Simulation summary

Calculations on the band of the Si-O stretch of O bonded to Hf and Si (mixed with the Hf-O stretch of O bonded to Hf and Si; one mode per cell) at the reacting site before the step O-HfBr3* + NH3 → O-HfBr2(NH2)* + HBr (earlier: HfBr4 binds at O-H and loses Br as HBr) on α-cristobalite SiO₂(101) with a single-silanol density of 4.9 nm⁻² (cell area 1.6 nm²) with DFT-PBEsol (remark: not checked against measurements; rough, from few k-points) yield an IR band intensity per simulation cell (sum over both field directions parallel to the surface) of 210 km/mol.

With r²SCAN+rVV10, we obtain for the band of the rock of CH3 bonded to Si (the highest in wavenumber of 3 such; 3 modes per cell) at the reacting site after the step Si-H* + SiMe3(NMe2) → Si-SiMe3* + HNMe2 on fully H-covered Si(110) surface (one terminal H per first-layer Si) (cell area 1.3 nm²) (remark: not checked against measurements; the product may have lower forms) an infrared intensity I⊥ (per cell, field perpendicular to the surface plane) of 83 km/mol.

Calculations on the band of the antisymmetric Si-N stretch of NH2 bonded to two Si (one mode per cell) at the reacting site before the step N-MoF5* + NH3 → N-MoF4(NH2)* + HF (earlier: MoF6 binds at N-H and loses F as HF; one surface proton had also moved) on (0001) surface of β-Si₃N₄ bearing 6.0 NH₂ and 6.0 NH per square nanometer (cell area 1.5 nm²) with DFT-PBEsol (remark: not checked against measurements; less sure, as it couples to atoms that were held; rough, from few k-points) yield an IR band intensity per simulation cell (sum over both field directions parallel to the surface) of 200 km/mol.

Calculations on the band of the Co-C stretch of C bonded to Co, O and three Ru (one mode per cell) at the reacting site after the step CoCp(CO)2 → Co(C5H5)(CO)* + CO* on bare Ru(0001) (1.0 nm² cell) with DFT-PBEsol (remark: not checked against measurements; the product may have lower forms) yield an infrared intensity I⊥ (per cell, field perpendicular to the surface plane) of 9.9 km/mol.

Calculations on the band of the Mo-Cl stretch of Cl bonded to Mo (mixed with the Hf-O stretch of O bonded to Hf and Mo; Hf-O stretch of OH bonded to two Hf; 2 modes per cell) at the reacting site after the step O-H* + MoO2Cl2 → O-MoO2Cl* + HCl on hydroxylated m-HfO₂(-111) (2.3 terminal OH and 2.3 μ-OH per nm²) (cell area 1.3 nm²) with DFT-PBEsol (remark: not checked against measurements; the product may have lower forms; less sure, as it couples to atoms that were held) yield an infrared intensity I⊥ (per cell, field perpendicular to the surface plane) of 110 km/mol.